Hartree-Fock+SOC run on CdAsS2Br (C2/m) finished: calculated lowest direct band-gap energy E_dir = 7.666 eV
M05 run on WMo3S6Te2 (P3m1), +2.4% biaxial strain in the (0001) plane, other dimensions held finished: calculated lowest direct band-gap energy E_dir = 2.058 eV
PBE0 run on RbKMgH4 (I4mm), at 15 GPa finished: calculated lowest direct band-gap energy E_dir = 5.663 eV
HLE16 run on CaYAsS (No. 160) finished: calculated lowest direct band-gap energy E_dir = 1.757 eV
HSE run on SrZnAsF (No. 129) finished: calculated lowest direct band-gap energy E_dir = 1.521 eV
MS2 run on RbBaHgSb (F-43m), on the lattice of KBaHgSb finished: calculated lowest direct band-gap energy E_dir = 1.218 eV
HSE run on cubic In₂Ge₂O₇ finished: calculated lowest direct band-gap energy E_dir = 3.154 eV [measured: In2Ge2O7 (C2/m): band gap = 4.43 eV]
HSE run on FrRb₂Ag₃Bi₂ (No. 166) finished: calculated lowest direct band-gap energy E_dir = 1.712 eV